* Co3 Pt1 in Pm-3m, at 10 GPa: DFT-PBEsol theoretical energy band gap 0.00 eV
* cubic SrTiO3 in Pm-3m, +0.5% uniaxial strain along [001]: r2SCAN0 theoretical energy band gap 4.26 eV; vs measured: unstrained SrTiO3 (Pm-3m): band gap 3.2 eV (bulk)
* tetragonal silicon disulfide: DFT-HSE06 theoretical energy band gap 3.90 eV
* Ba1 Bi1 Li1 in P-6m2: rSCAN theoretical energy band gap 0.71 eV
* In3Sb2As in C2221: DFT-PBEsol theoretical energy band gap 0.00 eV
* Ge2 O7 Sn1 Zn1 in C2: GW (G0W0 from PBE) theoretical energy band gap 4.21 eV
* CdZnO2 in Cm, +2% biaxial strain in the (001) plane: DFT-PBEsol theoretical energy band gap 0.00 eV
* ZrSn4S8Se2 in P3m1, +1.5% biaxial strain in the (0001) plane, other dimensions held: rev-vdW-DF2 theoretical energy band gap 0.68 eV